Simulation summary

compound	symmetry	case	method	remark	γ_surf [J m-2]
ordered ZrSe1.5S1.5	Pm	(001) face	r2SCAN+rVV10	-	0.2
cubic Laves phase Co2Y	-	(111) face	DFT (r2SCAN)	-	1.4
Mn2BaP2	I4/mmm	(001) face	DFT (r2SCAN)	-	0.7
AlKSb4	Pnma	(102) face	r2SCAN+rVV10	perhaps lowered by a distortion	0.6
Hg2K5Te5	C2/m	(311) face	r2SCAN+rVV10	-	0.1
Tl2P2S6	Immm	(031) surface	r2SCAN+rVV10	-	0.3
BaZn2Sb2	Pnma	(201) surface	DFT (PBEsol)	-	0.5
Al3Fe12Cr2Dy2	R-3m	(01-15) face	DFT (r2SCAN)	-	1.9
Cu2ZnSnTe2Se2	P1	(011) surface	r2SCAN+rVV10	may be polar	0.6
AlSiP3	Pnma	(012) face	DFT (r2SCAN)	may be polar	0.9
Au2GeO3	Cmc21	(010) surface	DFT (r2SCAN)	-	0.6
Pd5Te2	C2/c	(100) surface	DFT (r2SCAN)	-	0.4
InHgCuTe3	Cm	(100) face	DFT (r2SCAN)	-	0.3
AlCa2SrN3	P2_1/c	(001) face	DFT (r2SCAN)	-	1.1
ordered Mg0.75Zn0.25S	Pmn2_1	(010) face	DFT (r2SCAN)	-	0.6
W5N6	P6_3/mcm	(11-21) face	r2SCAN+rVV10	-	3.1
InCr(BO3)2	R-3	(01-12) surface	r2SCAN+U+rVV10	-	1.4
Zn2Hg2TeSe3	C2	(10-1) face	r2SCAN+rVV10	-	0.4
Rb2Sb4S7	P2_1/c	(10-2) face	r2SCAN+rVV10	-	0.2
TaSr2Na3O6	Fddd	(103) face	DFT (r2SCAN)	-	0.6
magnesium hydroxide fluoride (Mg(OH)F)	Pnma	(101) face	DFT (r2SCAN)	-	0.6
TaRuSb	F-43m	(110) surface	DFT (r2SCAN)	-	2.0
Zr4BN	Cmmm	(110) surface	DFT (r2SCAN)	-	1.9
LaCo2Ga9	P6/mmm	(10-10) surface, no spin	DFT (PBEsol)	-	1.1
CuIr2	P-3m1	(01-11) face	DFT (r2SCAN)	-	2.3
Cd5Au3Rb	Cmcm	(110) face	DFT (r2SCAN)	-	0.6
NbZr2Si2	P4/mbm	(111) face	DFT (r2SCAN)	-	2.3
Cu13Ni3	Amm2	(011) face, no spin	DFT (r2SCAN)	-	1.8
Pd6Te	R-3m	(10-17) face	DFT (r2SCAN)	-	1.2
Ag2TeI4	I4/m	(111) face	r2SCAN+rVV10	-	0.2
Cd5RhTb6	Immm	(011) face	DFT (r2SCAN)	-	1.1
Sc3Se2S2	C2/m	(001) face	r2SCAN+rVV10	-	0.7